PBE+U predicts that nickel zinc oxide (Ni₄ZnO₅) [C2/m] has a maximum atom-resolved spin moment of 1.750 μ_B. DFT-PBE gives W3MnB2C [Cmcm] a maximum atom-resolved spin moment of 1.010 μ_B. rSCAN gives MnSe [P63/mmc] (+1.5% biaxial strain in the (10-10) plane, other dimensions held) a maximum atom-resolved spin moment of 4.124 μ_B. DFT-PBE predicts that iron nickel silicide (FeNiSi) [Pnma] has a maximum atom-resolved spin moment of 1.780 μ_B.